Computed values

## SiGe$_{3}$O$_{8}$ (C2), +2% uniaxial deformation along [010]
r2SCAN meta-GGA results
effective mass of electrons: 0.50 m₀

## Ge$_{2}$SSe, sheet, in-plane ε$_{xx}$ = ε$_{yy}$ = -1.2%
DFT (PBEsol) results
remark: doubtful
effective mass of electrons: 0.26 m₀